Computed values

crystal & system & theory & remark & log10 of the uptake rate on Ru(0001) over that on fluorinated Si3N4 (150 °C) & log10 of the uptake rate on Ru(0001) over that on fluorinated Si3N4 (250 °C) & log10 of the uptake rate on Ru(0001) over that on fluorinated Si3N4 (350 °C) \\
\hline
bare Ru(0001) versus amorphous Si3N4 with 4.3 F and 4.3 NH per nm² & initial uptake of RuO4 with no inhibitor, precursor at 10 Pa & transition-state theory on optB88-vdW//r²SCAN+rVV10 (no better than guessing on published processes) & r2SCAN+rVV10 missed its lab check on sticking probabilities; first steps on ideal surfaces, not a film's selectivity; one patch of a glass that a learned potential made; the slab has a lower form; this approach missed its lab check on selectivity; uptake on Ru(0001) may be too high; uptake on fluorinated Si3N4 may be too high & 10.4 & 9.3 & 9.0 \\